{"formula": "cubic Zr₂TcOs", "sg": "Fm-3m", "case": "(110) face", "xc": "r2SCAN", "surface energy per unit area [J m⁻²]": 2.55}
{"formula": "tetragonal AcRh₂Ge₂", "sg": "I4/mmm", "case": "(103) face", "xc": "r2SCAN", "surface energy per unit area [J m⁻²]": 1.05}